PtZnGa (P42/mmc, no. 131) was studied in r2SCAN, where its interband contribution to ε_2 at 0.5 eV equals 43, its interband contribution to ε_2 at 0.75 eV equals 48, its interband contribution to ε_2 at 1 eV equals 49, its interband contribution to ε_2 at 1.25 eV equals 33, its interband contribution to ε_2 at 1.5 eV equals 21 and its interband contribution to ε_2 at 2 eV equals 11. Within r2SCAN, the 193Ir Mössbauer spectrum of MoCoIr2 (Cmcm, no. 63) is found to have an isomer shift at Ir nuclei with respect to a metallic Ir absorber of 0.95 mm/s. Within r2SCAN+rVV10, K3AuSe2 (R-3c, no. 167) is found to have a computed E_g (direct) of 2.64 eV and a computed band gap with SOC of 2.41 eV. Mn4O7F (P1, no. 1) was studied in r2SCAN+U, where its fluorine site moment equals 0.04 μ_B. Within r2SCAN+rVV10, Fr2Sr2BiSb (P4mm, no. 99) is found to have a Bi NQCC (absolute value) of 107 MHz, a highest pure quadrupole resonance frequency of bismuth of 17.9 MHz, a Sb-site V_zz of 3.98 ×10²¹ V/m², an EFG asymmetry parameter η at the Sb site of 0.00, a Sb NQCC (absolute value) of 52.2 MHz and a highest pure quadrupole resonance frequency of antimony of 15.7 MHz. Li2ThGeSe4 (P2/m, no. 10) was studied in r2SCAN, where its Th-site V_zz equals -11.9 ×10²¹ V/m², its EFG asymmetry parameter η at the Th site equals 0.81, its Th NQCC (absolute value) equals 896 MHz, its highest pure quadrupole resonance frequency of thorium equals 245 MHz, its Ge-site V_zz equals 1.69 ×10²¹ V/m² and its EFG asymmetry parameter η at the Ge site equals 0.11. CaMg2BiP (P3m1) was studied in r2SCAN+rVV10, where its elastic stiffness constant C11 equals 93.6 GPa, its elastic stiffness constant C12 equals 35.2 GPa, its elastic stiffness constant C13 equals 25.7 GPa, its elastic stiffness constant C33 equals 84.6 GPa, its elastic stiffness constant C44 equals 38.3 GPa and its elastic stiffness constant C14 equals 0.8 GPa. Dy3InS6 (Pnnm, no. 58) was studied in r2SCAN, where its 5d-projected electron count per Dy site in the occupied bands equals 1.8, its 5s-projected electron count per In site in the occupied bands equals 0.9, its occupied In 5s band center relative to the valence band maximum equals -6.29 eV, its 5p-projected electron count per In site in the occupied bands equals 1.6, its 3p-projected electron count per S site in the occupied bands equals 4.7 and its occupied S 3p band center relative to the valence band maximum equals -2.33 eV. Within r2SCAN, NiIr2Sn4 (R-3m) is found to have a density of states at the Fermi level with spin-orbit coupling of 0.43 per eV per atom. Within r2SCAN+rVV10, MgAl2TeSe3 (P1) is found to have an occupied Se 4p band center relative to the valence band maximum of -2.27 eV. LaIn6Bi (Cmmm) was studied in r2SCAN, where its bare intraband plasma frequency ħω_p equals 5.55 eV, its minimum Drude plasma frequency over polarization directions equals 5.30 eV, its ħω of the lowest plasmon equals 11.46 eV, its plasmonic figure of merit −ε′/ε″ at 633 nm equals 1.1, its solar absorptance at zero transmittance equals 22 % and its light transmittance τ_v of a 10 nm layer equals 18 %. Sr8AgIn2 (C2/m) was studied in r2SCAN, where its mean Sr Bader volume equals 28.8 Å3, its mean Ag Bader volume equals 72.0 Å3 and its mean In Bader volume equals 72.9 Å3. Within r2SCAN+rVV10, Hf4AsTe5 (C2/m, no. 12) is found to have a PDOS(E_F) of hafnium 5d orbitals per eV per atom of Hf of 0.55, a PDOS(E_F) of arsenic 4s orbitals per eV per atom of As of 0.005, a PDOS(E_F) of arsenic 4p orbitals per eV per atom of As of 0.032, a PDOS(E_F) of tellurium 5s orbitals per eV per atom of Te of 0.004 and a PDOS(E_F) of tellurium 5p orbitals per eV per atom of Te of 0.12. hexagonal MnNiGe was studied in r2SCAN, where its bare intraband plasma frequency ħω_p equals 3.40 eV, its ħω of the lowest plasmon equals 17.76 eV, its solar absorptance at zero transmittance equals 46 %, its light transmittance τ_v of a 10 nm layer equals 21 % and its ⟨ε_2^inter⟩ (800–2500 nm) equals 28. Ba2IrS (P21/m) was studied in r2SCAN+rVV10, where its color coordinate L* equals 64, its CIELAB a* equals 1, its b* equals 1 and its CIELAB chroma C* equals 1. Sc8CO3N3 (R-3m, no. 166) was studied in r2SCAN, where its bare intraband plasma frequency ħω_p equals 3.75 eV, its minimum Drude plasma frequency over polarization directions equals 3.66 eV, its ħω of the lowest plasmon equals 13.39 eV, its solar absorptance at zero transmittance equals 57 %, its light transmittance τ_v of a 10 nm layer equals 63 % and its width of the hyperbolic frequency range equals 0.00 eV.